HSE06 on r2SCAN geometries gives an In atom (bonded to 6 O; to 5 O without the defect; 3.29 Å from the defect) at interstitial H (charge -1; as H on metal; nearest metals In at 1.8 Å, Zn at 2.0 Å, Zn at 2.5 Å, Ga at 3.2 Å and Zn at 3.2 Å) in InGaZnO₄ quenched into the amorphous state at 270 K ps⁻¹ (remark: such values missed their lab check, which had only other elements; a learned potential made the glass; usually not the lowest form at this charge; includes a lasting rearrangement of the glass; the sign means little, as η is near 1) a quadrupole coupling C_Q of ¹¹⁵In of 209 MHz.